We ran optB88-vdW on a 2D form of ZrSe2 and found that its ionization energy is 5.85 eV.